Simulation summary

compound & space group & theory & K$_0$ [GPa] \\
\hline
Cd$_2$HgSSe$_2$ & Cmc2$_1$ & SevenNet-l3i5 (machine-learned potential) & 48 \\